* Pca2₁ Hf$_{0.5}$Zr$_{0.5}$O$_{2}$ with 12.5% Yb on cation sites, compensated by vacancies on 3.12% of O sites, stress-free, one Hf$_{14}$Zr$_{14}$Yb$_{4}$O$_{62}$ SQS, monodomain, 1 = long axis, 3 = polarization direction with fluorite as the nonpolar reference: GGA-PBEsol (remark: not checked against measurements; functionals disagree widely) piezoelectric charge coefficient (d33) -1.1 pm/V, d33,f piezo coefficient of a clamped thin film (c-axis direction) -1.37 pm/V